{"compound": "an O vacancy with added NH near the interface of amorphous HfO2 on amorphous In2O3", "system": "5.4 Å into the amorphous HfO2 from interface 1", "method": "TASK", "remark": "one site in one model; a metastable level in HSE06; the same calculation in HSE06 missed its lab check", "ε(+1/0) − E_VBM, a-In2O3 [eV]": 0.44}